Ag4CuAu3Sb4 (space group I-42m, tetragonal); HISS; density of states within about 0.4 eV of the Fermi energy 0.245 states/eV per atom